First-principles data

Q: What does r2SCAN give for hexagonal Sc₆CuSb₂ (space group P6̄2m)?
A: The shear modulus G is 43.7 GPa, the Young's modulus E is 110 GPa, the Poisson's ratio is 0.26, the ρ is 4.76 g/cm³, the bulk modulus is 74.4 GPa and the universal anisotropy is 0.39.

Q: What does r2SCAN give for orthorhombic Ti₃NiN (space group Cmcm)?
A: The shear modulus G is 103 GPa, the Young's modulus E is 262 GPa, the Poisson's ratio is 0.27, the ρ is 5.67 g/cm³, the bulk modulus is 192 GPa and the universal anisotropy is 0.11.

Task: estimate the r2SCAN result for Sr2MgNi3Sn4 (space group P-4m2).
Answer: shear modulus G 32.6 GPa, Young's modulus E 84.6 GPa, Poisson's ratio 0.30, ρ 6.39 g/cm³, bulk modulus 70.0 GPa and universal anisotropy 0.23

Task: estimate the r2SCAN+rVV10 result for orthorhombic Y₅Si₂Te₂ (space group Cmce).
Answer: shear modulus G 39.0 GPa, Young's modulus E 97.4 GPa, Poisson's ratio 0.25, ρ 5.46 g/cm³, bulk modulus 64.0 GPa and universal anisotropy 0.30

Task: estimate the r2SCAN result for tetragonal Y₉Mg₅Ni₄ (space group P4/mmm).
Answer: shear modulus G 23.1 GPa, Young's modulus E 60.6 GPa, Poisson's ratio 0.31, ρ 4.40 g/cm³, bulk modulus 53.6 GPa and universal anisotropy 0.65

Task: estimate the r2SCAN result for CuH (space group P63mc).
Answer: shear modulus G 36.6 GPa, Young's modulus E 99.7 GPa, Poisson's ratio 0.36, ρ 6.81 g/cm³, bulk modulus 119 GPa and universal anisotropy 0.01
As measured, it has a density of 6.39 g/cm³ (wurtzite) and a bulk modulus of 72.5 GPa (298 K, DAC XRD compression).

Q: What does r2SCAN give for Sc3Ag2Ga4 (space group C2/m)?
A: The shear modulus G is 53.0 GPa, the Young's modulus E is 133 GPa, the Poisson's ratio is 0.26, the ρ is 6.38 g/cm³, the bulk modulus is 88.9 GPa and the universal anisotropy is 0.19.

Q: What does r2SCAN give for monoclinic InNb₂O₆ (space group C2/m)?
A: The shear modulus G is 51.2 GPa, the Young's modulus E is 128 GPa, the Poisson's ratio is 0.25, the ρ is 5.41 g/cm³, the bulk modulus is 77.6 GPa and the universal anisotropy is 1.0.

Task: estimate the r2SCAN+rVV10 result for triclinic C₁₂H₈Ag₃N₃O₇ (space group P1̄).
Answer: shear modulus G 10.4 GPa, Young's modulus E 27.6 GPa, Poisson's ratio 0.33, ρ 2.92 g/cm³, bulk modulus 18.4 GPa and universal anisotropy 9.1

Q: What does r2SCAN give for triclinic Bi₃VO₇ (space group P1̄)?
A: The shear modulus G is 26.7 GPa, the Young's modulus E is 64.3 GPa, the Poisson's ratio is 0.20, the ρ is 7.63 g/cm³, the bulk modulus is 31.3 GPa and the universal anisotropy is 0.97.

Task: estimate the r2SCAN result for T2-phase NaNbO₃.
Answer: shear modulus G 112 GPa, Young's modulus E 269 GPa, Poisson's ratio 0.20, ρ 4.58 g/cm³, bulk modulus 142 GPa and universal anisotropy 0.71
Experiment gives NaNbO3 (Pbcm) a bulk modulus of 157.5 GPa (298 K). Experiment gives NaNbO3 (orthorhombic, Pbcm) a density of 4.55 g/cm³.

Q: What does r2SCAN give for monoclinic Li₄PdSnO₆ (space group C2)?
A: The shear modulus G is 59.3 GPa, the Young's modulus E is 150 GPa, the Poisson's ratio is 0.26, the ρ is 5.09 g/cm³, the bulk modulus is 103 GPa and the universal anisotropy is 1.1.